First-principles data

r2SCAN+rVV10 predicts that a shorted capacitor of tetragonal (P4mm) BaTiO3 (001) between RuO2-ended SrRuO3(001) electrodes (17 cation planes thick, ending in BaO, at -3% biaxial strain, cubic perovskite SrRuO3 strained to fit the film, abrupt single-domain model, planes counted from the interface that the polarization points away from) (remark: not checked against measurements) has a mean cation Bader charge in cation plane 13 of 1.56 e, a mean cation Bader charge in cation plane 14 of 2.28 e, a mean cation Bader charge in cation plane 15 of 1.56 e, a mean cation Bader charge in cation plane 16 of 2.27 e and a mean cation Bader charge in cation plane 17 of 1.55 e.

r2SCAN+rVV10 predicts that a P4mm PbZr0.5Ti0.5O3(001) slab between two VO2-terminated SrVO3(001) electrodes held at the same potential (17 cation planes thick, ending in PbO, ordered alloy, cubic perovskite SrVO3 strained to fit the film, abrupt single-domain model, planes counted from the interface that the polarization points away from) (remark: not checked against measurements) has a mean cation Bader charge in cation plane 13 of 1.40 e, a mean cation Bader charge in cation plane 14 of 2.46 e, a mean cation Bader charge in cation plane 15 of 1.40 e, a mean cation Bader charge in cation plane 16 of 2.46 e and a mean cation Bader charge in cation plane 17 of 1.38 e.

r2SCAN+rVV10 gives a shorted capacitor of tetragonal (P4mm) KNbO3 (001) between TiN(001) electrodes (17 cation planes thick, ending in NbO2, rock-salt TiN strained to fit the film, abrupt single-domain model, planes counted from the interface that the polarization points away from) (remark: not checked against measurements; the electrode is strained by up to 6.0%) a mean cation Bader charge in cation plane 13 of 2.84 e, a mean cation Bader charge in cation plane 14 of 0.83 e, a mean cation Bader charge in cation plane 15 of 2.82 e, a mean cation Bader charge in cation plane 16 of 0.83 e and a mean cation Bader charge in cation plane 17 of 2.44 e.

r2SCAN+rVV10 predicts that a shorted capacitor of tetragonal (P4mm) BaTiO3 (001) between Ir-ended IrAl(001) electrodes (16 cation planes thick, ending in TiO2 below and BaO above, CsCl-type IrAl strained to fit the film, abrupt single-domain model, polarized away from the top interface, planes counted from the interface that the polarization points away from) (remark: not checked against measurements; the electrode is strained by up to 6.2%) has a mean cation Bader charge in cation plane 13 of 1.56 e, a mean cation Bader charge in cation plane 14 of 2.28 e, a mean cation Bader charge in cation plane 15 of 1.57 e and a mean cation Bader charge in cation plane 16 of 2.06 e.

r2SCAN+rVV10 gives a P4mm KNbO3(001) slab between two SrO-terminated SrVO3(001) electrodes held at the same potential (17 cation planes thick, ending in NbO2, cubic perovskite SrVO3 strained to fit the film, abrupt single-domain model, planes counted from the interface that the polarization points away from) (remark: not checked against measurements) a mean cation Bader charge in cation plane 13 of 2.82 e, a mean cation Bader charge in cation plane 14 of 0.83 e, a mean cation Bader charge in cation plane 15 of 2.82 e, a mean cation Bader charge in cation plane 16 of 0.83 e and a mean cation Bader charge in cation plane 17 of 2.77 e.

r2SCAN+rVV10 gives tetragonal (P4mm) PbTiO3(001) sandwiched between short-circuited Pt(001) electrodes (17 cation planes thick, ending in PbO, at -3% biaxial strain, fcc Pt strained to fit the film, abrupt single-domain model, planes counted from the interface that the polarization points away from) (remark: not checked against measurements) a mean cation Bader charge in cation plane 13 of 1.43 e, a mean cation Bader charge in cation plane 14 of 2.27 e, a mean cation Bader charge in cation plane 15 of 1.43 e, a mean cation Bader charge in cation plane 16 of 2.27 e and a mean cation Bader charge in cation plane 17 of 1.10 e.

r2SCAN+rVV10 gives t-KNbO3(001) (space group P4mm) between TiC(001) electrodes in short circuit (16 cation planes thick, ending in NbO2 below and KO above, rock-salt TiC strained to fit the film, abrupt single-domain model, polarized toward the top interface, planes counted from the interface that the polarization points away from) (remark: not checked against measurements; the electrode is strained by up to 8.1%) a mean cation Bader charge in cation plane 13 of 2.85 e, a mean cation Bader charge in cation plane 14 of 0.83 e, a mean cation Bader charge in cation plane 15 of 2.83 e and a mean cation Bader charge in cation plane 16 of 0.80 e.

r2SCAN+rVV10 gives tetragonal (P4mm) BaTiO3(001) sandwiched between short-circuited Ir(001) electrodes (16 cation planes thick, ending in TiO2 below and BaO above, fcc Ir strained to fit the film, abrupt single-domain model, polarized away from the top interface, planes counted from the interface that the polarization points away from) (remark: not checked against measurements) a mean cation Bader charge in cation plane 13 of 1.56 e, a mean cation Bader charge in cation plane 14 of 2.28 e, a mean cation Bader charge in cation plane 15 of 1.57 e and a mean cation Bader charge in cation plane 16 of 2.05 e.

r2SCAN+rVV10 gives a shorted capacitor of tetragonal (P4mm) BaTiO3 (001) between Pt(001) electrodes (17 cation planes thick, ending in BaO, at -2% biaxial strain, fcc Pt strained to fit the film, abrupt single-domain model, planes counted from the interface that the polarization points away from) (remark: not checked against measurements) a mean cation Bader charge in cation plane 13 of 1.56 e, a mean cation Bader charge in cation plane 14 of 2.27 e, a mean cation Bader charge in cation plane 15 of 1.56 e, a mean cation Bader charge in cation plane 16 of 2.26 e and a mean cation Bader charge in cation plane 17 of 1.54 e.

r2SCAN+rVV10 predicts that a shorted capacitor of tetragonal (P4mm) PbTiO3 (001) between SrO-ended SrNbO3(001) electrodes (17 cation planes thick, ending in TiO2, cubic perovskite SrNbO3 strained to fit the film, abrupt single-domain model, planes counted from the interface that the polarization points away from) (remark: not checked against measurements) has a mean cation Bader charge in cation plane 13 of 2.26 e, a mean cation Bader charge in cation plane 14 of 1.42 e, a mean cation Bader charge in cation plane 15 of 2.24 e, a mean cation Bader charge in cation plane 16 of 1.42 e and a mean cation Bader charge in cation plane 17 of 2.22 e.

r2SCAN+rVV10 predicts that a P4mm PbTiO3(001) slab between two RuO2-terminated SrRuO3(001) electrodes held at the same potential (13 cation planes thick, ending in PbO, cubic perovskite SrRuO3 strained to fit the film, abrupt single-domain model, planes counted from the interface that the polarization points away from) (remark: not checked against measurements) has a mean cation Bader charge in cation plane 13 of 1.44 e.

r2SCAN+rVV10 predicts that tetragonal (P4mm) BaTiO3(001) sandwiched between short-circuited V(001) electrodes (16 cation planes thick, ending in TiO2 below and BaO above, bcc V strained to fit the film, abrupt single-domain model, polarized away from the top interface, planes counted from the interface that the polarization points away from) (remark: not checked against measurements; the electrode is strained by up to 5.9%) has a mean cation Bader charge in cation plane 13 of 1.56 e, a mean cation Bader charge in cation plane 14 of 2.27 e, a mean cation Bader charge in cation plane 15 of 1.57 e and a mean cation Bader charge in cation plane 16 of 1.81 e.

r2SCAN+rVV10 gives tetragonal (P4mm) KNbO3(001) sandwiched between short-circuited Rh(001) electrodes (17 cation planes thick, ending in KO, fcc Rh strained to fit the film, abrupt single-domain model, planes counted from the interface that the polarization points away from) (remark: not checked against measurements) a mean cation Bader charge in cation plane 13 of 0.83 e, a mean cation Bader charge in cation plane 14 of 2.86 e, a mean cation Bader charge in cation plane 15 of 0.83 e, a mean cation Bader charge in cation plane 16 of 2.81 e and a mean cation Bader charge in cation plane 17 of 0.78 e.

r2SCAN+rVV10 gives tetragonal (P4mm) BaTiO3(001) sandwiched between short-circuited Cr(001) electrodes (16 cation planes thick, ending in TiO2 below and BaO above, bcc Cr strained to fit the film, single domain, polarized away from the top interface, planes counted from the interface that the polarization points away from) (remark: not checked against measurements; an interface reacted) a mean cation Bader charge in cation plane 13 of 1.56 e, a mean cation Bader charge in cation plane 14 of 2.27 e, a mean cation Bader charge in cation plane 15 of 1.57 e and a mean cation Bader charge in cation plane 16 of 1.85 e.